A B_i (q = 0) center in Ga-I (32 atoms per supercell) was studied in optB88-vdW, where its density of electronic states g(E) within roughly 0.4 eV on either side of the Fermi level equals 0.316 states/eV per atom.
Within DFT-PBEsol, the (110) facet of ordered Ge0.5Si0.5C [I-42d, No. 122] (slab thickness 11.1 Å, H-passivated) is found to have an IP of 4.8 eV.
An Al_i (q = 0) center in ordered In0.2Al0.8P [Cm, No. 8] (30 atoms per supercell) was studied in DFT-PBE, where its maximum host-atom displacement equals 0.135 Å.
The (100) facet of K2S3 [Cmc21, No. 36] (film 7.1 angstroms in thickness) was studied in PBE0@PBE, where its IP equals 5.7 eV.
Ru2IrNiSi8 [P2/m, No. 10] was studied in DFT (r2SCAN), where its V/N equals 14 Å3/atom.
Within DFT (LDA), the (11-20) facet of CdNiO2 [P3m1, No. 156] (film 4.9 angstroms in thickness) is found to have a WF of 4.8 eV.
Within DFT-PBEsol, the (11-20) surface of Fe3Ge2 [P-6m2] (7.9 Å film) is found to have a net magnetic moment μ of 1.1 μ_B/atom.
Within DFT-PBE, Bi substituting for Te in Cd4Te3Se [P-43m] (8.33% Bi) is found to have a lattice parameter a of 6.503 Å, a ⟨d⟩ from the doped site to its 4 NNs of 2.867 Å and a lattice volume change on a per-atom basis of 0.448 %.